1. ordered AlSb0.5As0.5 (P-4m2, no. 115), Ge_As, an ordered alloy: DD-RSH-CAM d_NN(Ge–Al) at q = 0 2.46 Å, magnitude of the Ge displacement from its lattice site for defect charge 0 0.03 Å